Computed values

Within r2SCAN meta-GGA, a Ga atom (with a share of the trapped electrons; neighbours O at 1.88, 1.89 and 1.95 Å; nearest metal Ga at 2.41 Å; 2.83 Å from the defect) at interstitial H (charge -1; as a hydroxyl; nearest metals Ga at 2.4 Å, Ga at 2.6 Å, Ga at 2.8 Å, Ga at 2.8 Å and Ga at 2.9 Å) in amorphous Ga2O3 (remark: a learned potential made the glass; metals trap two of the electrons) is found to have a change in s-orbital occupation in the atomic sphere relative to the same atom in the defect-free structure of 0.11.
Within r²SCAN+rVV10//rev-vdW-DF2, SiH3Cl adsorbed on Si-terminated NbSi2(10-12) precovered with 16.3 F per nm² (1.53 nm² cell) (remark: the same calculation in rev-vdW-DF2 missed its lab check on clean surfaces; the surface itself rearranges; an adsorbed state may be short-lived; it may split as it lands; the layer has a lower arrangement that the search missed; may include a further rebuilding of the surface) is found to have a ΔE_ads (negative for stable adsorption) of -0.32 eV.
Within RPBE on rescaled r²SCAN geometries, a freestanding 1.14 nm (001) film of TaP (I4_1md) (8 atomic layers, unlike faces with the top one Ta-terminated, with 9 Cl atoms/nm² adsorbed in an ordered layer on the top face) is found to have an electronic density of states D(EF) per atom of the conducting material of 0.347 states/(eV atom).
Ag at the [1-210](20-21) STGB in hcp Ru (tilt axis [1-210], boundary plane (20-21)) (one solute atom per 0.72 nm²) was studied in r2SCAN meta-GGA (remark: only its sign was checked against measurements; the host has moments that may be an artifact), where its Rice-Wang change in work of separation per solute atom, solute at its most stable site on either fracture surface (negative if embrittling) equals -1.20 eV and its segregation-induced change in ideal work of fracture per unit area, solute at its most stable site on either fracture surface equals -0.27 J/m2.
Within PBEsol ΔSCF on HSE06 geometries, a Si atom (bonded to 4 O at 1.59 to 1.63 Å; bonded to the added O; 4.3 Å into the amorphous SiO2 from the interface) at a Si dangling bond (backed by three O) with added OH (charge 0; 4.5 Å into the amorphous SiO2 from the interface) in a stack of SiO2/Si(110) (remark: atoms' shifts narrowly missed their lab check; one small model of the interface; the frozen core made Si's shifts 12% too large in test molecules) is found to have a Si 2p core-level shift relative to the same atom in the defect-free structure of 0.22 eV, a contribution of initial-state effects to the silicon 2p XPS shift compared with the same atom without the defect of 0.13 eV and a final-state term of ΔEB(Si 2p) relative to the same atom in the defect-free model of 0.09 eV.
a single Ag adatom supported on a WS2 monolayer sheet was studied in rev-vdW-DF2 (remark: the same calculation in r2SCAN+rVV10 missed its lab check on barriers), where its minimum activation energy for surface diffusion by hopping equals 0.053 eV.
Within rev-vdW-DF2, additional Al adatom on Mo(110) already carrying 14.3 Al atoms/nm² (1.75 nm² cell) is found to have a net QTAIM charge on the adsorbate of 0.10 e, a work function shift upon adsorption of -0.08 eV and a largest harmonic frequency of the adsorbed species of 224 cm⁻¹.
Within r2SCAN meta-GGA, a Zn atom (bonded to 4 O; 3.89 Å from the defect) at interstitial H (charge -1; as H on metal; nearest metals Zn at 1.6 Å, Zn at 1.8 Å, Ga at 3.1 Å, Ga at 3.2 Å and Zn at 3.3 Å) in amorphous gallium zinc oxide with an atomic Ga:Zn ratio of 1:1 (remark: such values missed their lab check; a learned potential made the glass; usually not the lowest form at this charge; the sign means little, as η is near 1) is found to have a ⁶⁷Zn NQCC (C_Q) of -28.5 MHz and an EFG tensor asymmetry of 0.92.
Within HSE06 hybrid DFT, an O vacancy with added NH near the interface of SiO2 on relaxed Si0.25Ge0.75(001) (0.0 Å into the amorphous SiO2 from interface 1) (remark: one site in one model; one charge is only metastable; the passivant doesn't stay bonded at the defect; its rebonding leaves an atom further out short of a bond; this method missed its lab check) is found to have an Et − Ev (0/-1), Si0.25Ge0.75 of 2.94 eV and an Et − Ev (0/-2), Si0.25Ge0.75 of 1.69 eV.
Within DFT (PBEsol), an Y adatom on Al(111) (remark: the same calculation in r2SCAN+rVV10 missed its lab check on barriers) is found to have a minimum activation energy for surface diffusion by hopping of 0.152 eV.
A Si atom (in a molecule with no bond to the surface; bonded to 2 N and 2 C) of intact adsorbed SiMe2(NMe2)2 on hydroxylated α-Al2O3(0001), with 15.3 bridging OH per nm² (coverage 0.73 per nm²) was studied in r²SCAN on r²SCAN+rVV10 geometries, where its net Bader charge of the silicon atom in the ground state equals 2.94 e, its Bader atomic charge q(Si) in the core-hole final state, hole charge counted equals 2.40 e and its ΔN_Bader of the adsorbate (core-hole state minus ground state, overestimates charge transfer) equals 0.07.
the breaking of the Si-O bond in a cluster model of SiO2, Si(OSiH3)F2-OSiH3, on reaction with OH⁻ in the aqueous phase (6 further explicit waters, etchant at 1 mol/L, a second alternative to the lowest path found, associative path) was studied in PBE0-D3(BJ)/SMD//B3LYP-D4 (remark: this method missed its lab check), where its Gibbs free energy barrier at 25 °C (largest rise from the reactants or any preceding minimum) equals 63.1 kJ mol⁻¹.